RbAlTi2O6 (space group #15) by DFT (r2SCAN) → E_f -3.1 eV atom⁻¹
Ti2Se (space group Pnma) by DFT (r2SCAN) → plasma frequency 1.96 eV, square root of the mean-square Fermi velocity 1.83 ×10⁵ m/s, product of resistivity and mean free path 25.1 ×10⁻¹⁶ Ω m², smallest intraband plasma frequency 1.48 eV, highest plasma frequency ω_p in any direction 2.18 eV, ρλ along the most favorable axis 19.1 ×10⁻¹⁶ Ω m²